Simulation summary

NbRu<sub>6</sub>Ta<sub>2</sub>Ti<sub>3</sub> (space group I4mm, #107) by PBEsol => average DOS within approximately ±0.4 eV of the Fermi level 1.104 states/eV per atom
Ca<sub>2</sub>Ge<sub>3</sub>MgZn<sub>4</sub> (space group P-4m2, #115), point defect In<sub>Mg</sub>, substitution level 1/4 by PET-MAD-S 1.6 (machine-learned potential) => substitutional energy 0.06 eV
AgW<sub>3</sub> (space group Immm, #71) by PET-OMat-S (machine-learned potential) => Hill-averaged shear modulus G<sub>H</sub> 74.24 GPa, E<sub>Hill</sub> 201.2 GPa, ν<sub>VRH</sub> 0.355, longitudinal wave velocity of the polycrystalline aggregate 4.456 km s⁻¹, v<sub>t</sub> (polycrystal) 2.114 km s⁻¹, Debye temperature Θ<sub>D</sub> from the average sound velocity 278.2 K
AlCu<sub>2</sub>IrSc<sub>4</sub> (space group R-3m, #166), point defect Ag<sub>Cu</sub>, substitution level 1/8 by PBEsol => average DOS within approximately ±0.4 eV of the Fermi level 0.625 states/eV per atom
HfOTi<sub>2</sub>, (100) surface slab, ≈9-Å-thick layer with the outermost Ti substituted by Ge, indices in the ordered crystal's lattice basis by HSE06 => WF 4.32 eV
AgCa<sub>2</sub>In<sub>8</sub> (space group P4/mmm, #123), neutral point defect V<sub>Ca</sub>, supercell of 33 atoms by PBEsol => average DOS within approximately ±0.4 eV of the Fermi level 0.433 states/eV per atom
Hf3Ru2Ir (space group P4/mmm) by r2SCAN-L => average DOS within approximately ±0.4 eV of the Fermi level 0.549 states/eV per atom
HgPd(110) (space group P2<sub>1</sub>3, #198), 11.0 Å thin film by HSE06 => average DOS within approximately ±0.2 eV of the Fermi level 0.284 states/eV per atom
Ge<sub>2</sub>Ru<sub>2</sub>Sr(010) (space group Fddd, #70), 7.8 Å thin film by PBEsol+DMFT => largest screened d-shell local moment in the paramagnetic phase 0.196 μ_B, largest instantaneous d-shell magnetic moment 1.477 μ_B, quasiparticle mass enhancement 1.208
Ta4FeP (space group P4/mcc), neutral P-on-Fe antisite, 24-atom cell, from the pure elements by r2SCAN+rVV10 => ΔE<sub>f</sub> -2.88 eV
HfPt<sub>2</sub>S<sub>6</sub> (space group R-3, #148) by r2SCAN+D3(BJ)-ATM => electron effective mass m* 1.07 m_0
InPd<sub>2</sub>Zr (space group P4/mmm, #123) by LDA (VWN) => average DOS within approximately ±0.2 eV of the Fermi level 0.619 states/eV per atom, average band velocity magnitude at E<sub>F</sub> 3.673 10⁵ m/s
As<sub>4</sub>CuLa<sub>2</sub>Ni<sub>3</sub> (space group P-4m2, #115), point defect Li<sub>Cu</sub>, substitution level 1/4 by r2SCAN => substitutional energy -0.87 eV
BaCaCu<sub>2</sub>Si<sub>2</sub> (space group P-3m1, #164), point defect Bi<sub>Si</sub>, substitution level 1/8 by AM05 (remark: doubtful: it includes the strain energy of another functional's geometry) => substitutional energy -0.26 eV
Hf2Al (space group I4/mcm), Si substituting for Al, 25% Si by rVV10 => average DOS within approximately ±0.4 eV of the Fermi level 0.981 states/eV per atom
La<sub>3</sub>NiSi<sub>3</sub>(010) (space group Imm2, #44), 4.3 Å thin film by LDA => average DOS within approximately ±0.2 eV of the Fermi level 1.094 states/eV per atom
B<sub>4</sub>La<sub>2</sub>Mn<sub>4</sub>Rh (space group Fmmm, #69) by r2SCAN => mean bond length at the Rh site for 4-fold coordination 2.236 angstrom
FeIrV<sub>6</sub> (space group Pm-3, #200), point defect Co<sub>Fe</sub>, substitution level 1/4 by r2SCAN-L => average DOS within approximately ±0.4 eV of the Fermi level 0.806 states/eV per atom
InAu2SbBi2, (11-20) film, about 9 Å thick (on the ordered crystal's own axes), with Ag for the outermost In by PBEsol => WF 4.25 eV
Al<sub>3</sub>Fe<sub>5</sub> (space group Im-3m, #229), neutral point defect V<sub>Fe</sub> (next to 8 Fe), 32-atom supercell, Al-rich conditions by PBEsol => ΔE<sub>f</sub> 2.03 eV
Ba3RuN3 (space group P63/m), (0001) surface, 5.5 Å film by r2SCAN => mean distance to the closest neighbouring atom 2.205 angstrom, slab thickness between the outermost nuclei 2.905 angstrom, smallest interatomic separation 1.814 angstrom
NbPd<sub>2</sub>Si<sub>2</sub>W (space group P2<sub>1</sub>/m, #11) by PBEsol => compression modulus 216 GPa
BaGeNi<sub>2</sub>(11-20) (space group R-3m, #166), 8.2 Å thin film by vdW-DF (remark: doubtful: it includes the strain energy of another functional's geometry) => specific surface energy 0.96 J m-2
BiS<sub>4</sub>Tl<sub>2</sub>Y (space group P2/m, #10), point defect Pb<sub>Bi</sub>, substitution level 1/4 by r2SCAN+rVV10+SOC => substitutional energy 0.29 eV